Q: What does GGA-PBEsol give for the (010) facet of Al2GaSb3 [Cc] (19.5 Å slab)?
A: The calculated band gap is 0.52 eV.